- freestanding Hf₀.₅Zr₀.₅O₂ membrane with (001) faces and 5 cation layers, derived from the polar oIII polymorph (Pca2_1), alternately stacked Hf and Zr planes, polar direction parallel to c, bare faces designated by the polarization of the bulk-truncated slab: r²SCAN+rVV10 (remark: not checked against measurements; the film left that phase as it relaxed, and what it became depends on the search) average Bader charge per cation in cation layer 1 from the P+ surface 2.60 e, average Bader charge per cation in cation layer 2 from the P+ surface 2.66 e, average Bader charge per cation in cation layer 3 from the P+ surface 2.66 e, average Bader charge per cation in cation layer 4 from the P+ surface 2.64 e, average Bader charge per cation in cation layer 5 from the P+ surface 2.59 e
- a free-standing (110) film of 4 cation layers cut from tetragonal (P42/nmc) HfO2, indexed on a 3.6 × 3.6 × 5.2 Å cell, in-plane lattice relaxed, with areas as cut, bare, held to its symmetry: r²SCAN+rVV10 (remark: not checked against measurements; keeps its phase only while its symmetry is held) mean cation Bader charge Q_B in cation layer 1 from the surface, averaged over the upper and lower faces 2.59 e, mean cation Bader charge Q_B in cation layer 2 from the surface, averaged over the upper and lower faces 2.66 e
- free-standing (001) slab of tetragonal (P42/nmc) ZrO₂ with 6 cation layers, 2 adsorbed HF per face per 26 Å² surface unit cell, indices based on a 3.6 × 3.6 × 5.2 Å unit cell: r²SCAN+rVV10 (remark: not checked against measurements; it may have no barrier to the lower form; only metastable) mean cation Bader charge Q_B in cation layer 1 from the surface, averaged over the upper and lower faces 2.69 e, mean cation Bader charge Q_B in cation layer 2 from the surface, averaged over the upper and lower faces 2.69 e, mean cation Bader charge Q_B in cation layer 3 from the surface, averaged over the upper and lower faces 2.69 e